{"formula": "amorphous InGaZnO4 of low density (5.53 g/cm³)", "case": "O atom (bonded to 2 Ga and 1 Zn at 1.83 to 2.02 Å), defect-free, quenched sample 3", "xc": "r2SCAN with semicore states", "remark": "such values missed their lab check; a learned potential made the glass", "¹⁷O NMR quadrupolar coupling parameter C_Q [MHz]": 3.73}